First-principles data

compound & space group & system & measured & method & bulk modulus [GPa] \\
\hline
Mn$_{2}$HfMoO$_{8}$ & Cmmm & - & - & GGA-PBEsol & 235 \\
Pd$_{5}$Bi & Cmme & - & - & GGA-PBEsol & 167 \\
Ba5Bi2OTe & P4/mmm & - & - & HSE06 & 32 \\
CdZn3S3Se & Cm & on the lattice of MgZn3S3Se & - & r²SCAN & 78 \\
Zr3Bi2P & Cmcm & - & - & GGA-PBEsol & 110 \\
Zr$_{3}$Ta$_{4}$C$_{7}$ & R3m & - & - & MACE-MPA-0 (machine-learned potential) & 329 \\
rock-salt AlP & Fm-3m & - & AlP (F-43m): bulk modulus 95 GPa & BLYP & 79 \\
VRh$_{2}$ & I4/mmm & - & - & HSE06 & 263 \\